Calculated properties

formula	symmetry	system	functional	remark	surface formation energy [J m⁻²]
(101̄1)-oriented Ir₃Te₈ surface	R3̄, no. 148	-	r2SCAN+rVV10	-	0.85
(103)-oriented CaLaPd₄Si₄ surface	P4/mmm, no. 123	-	r2SCAN	-	1.14
(331)-oriented half-Heusler YbNiBi surface	-	-	r2SCAN+rVV10	-	1.30
(116)-oriented TbNi₂Ge₂ surface	I4/mmm, no. 139	spin-unpolarized	r2SCAN	-	1.40
MnCo	P4/mmm	(100) surface	r2SCAN	-	2.53
Ba8InRh7F40	P-1	(10-1) surface	r2SCAN	perhaps lowered by a distortion	0.85
(0001)-oriented LiPdSb surface	P6₃/mmc, no. 194	-	PBEsol	-	0.56
(130)-oriented Zr₄PbC₂ surface	Cmcm, no. 63	-	r2SCAN+rVV10	-	1.69
(121̄)-oriented ZrBe₈Sn₇As₁₂P₄ surface	P1, no. 1	-	r2SCAN	-	0.90
(011̄1)-oriented Ti₃NbSn₂C₂ surface	P3m1, no. 156	-	r2SCAN+rVV10	-	1.97
(112)-oriented Mn₂AgZn₉ surface	P4/mmm, no. 123	-	r2SCAN	-	1.06
(101̄)-oriented Hf₆C₅N surface	C2/m, no. 12	-	r2SCAN	-	1.80